DFT results

formula & case & theory & remark & result \\
\hline
Ru(0001) (clean surface) & reaction NiCp2 → Ni(C5H5)* + C5H5* (NiCp2 = bis(cyclopentadienyl)nickel) at a full inhibitor layer of (dimethylamino)trimethylsilane (bound by SiMe3(NMe2) → SiC5H14N* + ½ H2; 1.9 per nm²), 1.57 nm² surface unit cell & optB88-vdW//r2SCAN+rVV10 & not checked against measurements; the inhibitors move aside, over an unknown barrier & reaction energy from the separated reactants to the adsorbed products -2.28 eV \\
amorphous HfO2 surface with an OH density of 6.7 nm⁻² & reaction O-H* + SiCl4 → O-SiCl3* + HCl, 1.19 nm² surface unit cell & ωB97M-V//r2SCAN+rVV10 & not checked against measurements; one patch of a glass that a learned potential made & reaction energy from the separated reactants to the adsorbed products -1.22 eV; ΔE, separated reactants → separated products -0.93 eV; energy of desorption of the volatile product 0.29 eV \\
GaN(0001) with a mixed 3:1 OH:H2O termination, one group on every top Ga atom & reaction O-H* + HfCl4 → O-HfCl3* + HCl, 1.05 nm² surface unit cell & r2SCAN+rVV10 & not checked against measurements; other bonds change too; the polar slab has an unscreened field; the slab has a lower form & reaction energy from the separated reactants to the adsorbed products -2.06 eV; ΔE, separated reactants → separated products -1.71 eV; energy of desorption of the volatile product 0.34 eV \\
Cu(111) (clean surface) & reaction C2H5S* → C2H5* + S* at a full inhibitor layer of diethyl disulfide (bound by Et2S2 → 2 C2H5S*; 2.7 per nm²), 1.48 nm² surface unit cell & rev-vdW-DF2//r2SCAN+rVV10 & r2SCAN+rVV10 missed its lab check on layers' densities and losses; the products may lie far above their lowest places & reaction energy to the adsorbed products 0.40 eV \\
amorphous SiO2 surface with an OH density of 4.1 nm⁻² & reaction Mo(MeCp)(CO)2(NO) → Mo(MeCp)(CO)(NO)* + CO (Mo(MeCp)(CO)2(NO) = dicarbonyl(methylcyclopentadienyl)(nitrosyl)molybdenum) at a full inhibitor layer of bis(dimethylamino)dimethylsilane (bound by SiMe2(NMe2)2 + H* → SiC4H12N* + C2H7N; 2.1 per nm²), 1.45 nm² surface unit cell & HSE06-D3(BJ)//r2SCAN+rVV10 & not checked against measurements; one patch of a glass that a learned potential made; the slab has a lower form & reaction energy from the separated reactants to the adsorbed products 1.51 eV \\
β-phase Si3N4 (0001) facet with areal densities [Cl] = 6.0 nm⁻² and [NH] = 6.0 nm⁻² & reaction Ru(dmbd)(CO)3 → Ru(dmbd)(CO)2* + CO (Ru(dmbd)(CO)3 = tricarbonyl(2,3-dimethylbutadiene)ruthenium), 1.50 nm² surface unit cell & ωB97M-V//r2SCAN+rVV10 & not checked against measurements & reaction energy from the separated reactants to the adsorbed products 0.72 eV; ΔE, separated reactants → separated products 0.85 eV; energy of desorption of the volatile product 0.13 eV \\
bare TiN(100) & reaction Ru(tmm)(CO)3 → Ru(tmm)(CO)2* + CO* (Ru(tmm)(CO)3 = tricarbonyl(trimethylenemethane)ruthenium) at a full inhibitor layer of butylsilane (bound by SiH3(nBu) → SiC4H11* + ½ H2; 5.6 per nm²), less one molecule per cell,, 1.78 nm² cell & optB88-vdW//r2SCAN+rVV10 & not checked against measurements & reaction energy from the separated reactants to the adsorbed products 1.15 eV \\
bare cubic-phase TaN(100) with a distortion & reaction HfCp2Cl2 → Hf(C5H5)2Cl* + Cl* (HfCp2Cl2 = dichlorobis(cyclopentadienyl)hafnium), 1.54 nm² surface unit cell & optB88-vdW//r2SCAN+rVV10 & not checked against measurements; a structure isn't fully relaxed; its electronic state is in doubt; the ideal slab's distortion is peculiar to this cell & reaction energy from the separated reactants to the adsorbed products -2.57 eV \\
disordered RuO2 layer on Ru(0001), with 3.8 OH per nm² (a model of ruthenium's native oxide) & reaction O-H* + Hf(NMe2)4 → O-Hf(NMe2)3* + HNMe2 (Hf(NMe2)4 = tetrakis(dimethylamido)hafnium) at a full inhibitor layer of bis(dimethylamino)dimethylsilane (bound by SiMe2(NMe2)2 + H* → SiC4H12N* + C2H7N; 1.9 per nm²), 1.57 nm² surface unit cell & r2SCAN+rVV10 & not checked against measurements; one patch of a glass that a learned potential made & reaction energy from the separated reactants to the adsorbed products -1.41 eV; ΔE, separated reactants → separated products -1.89 eV \\
bare W(110) & reaction MoF6 → MoF5* + F* at a full inhibitor layer of ethanol (bound by EtOH → C2H5O* + ½ H2; 6.7 per nm²), less one molecule per cell,, 1.48 nm² cell & optB88-vdW//r2SCAN+rVV10 & not checked against measurements; the inhibitors move aside, over an unknown barrier; the reference layer relaxed to a lower form & reaction energy from the separated reactants to the adsorbed products -1.87 eV \\
Mo(110), with half a layer of O in threefold hollows (2×1) & reaction RuCp2 → Ru(C5H5)* + C5H5* (RuCp2 = bis(cyclopentadienyl)ruthenium), 1.12 nm² cell & RPBE//r2SCAN+rVV10 & not checked against measurements & reaction energy from the separated reactants to the adsorbed products 1.28 eV \\
hydroxylated (0001) face of hexagonal La2O3 at an areal OH density of 10.0 nm⁻² & reaction [C4H9S]* + MoCl5 → Cl* + [C4H9S]MoCl4 at a full inhibitor layer of butanethiol (bound by BuSH + OH* → C4H9S* + H2O; 5.8 per nm²), 1.20 nm² surface unit cell & optB88-vdW//r2SCAN+rVV10 & not checked against measurements; other bonds change too; the slab has a lower form; the surface has many forms, and lower ones may exist & reaction energy from the separated reactants to the adsorbed products -1.71 eV; ΔE, separated reactants → separated products -0.72 eV \\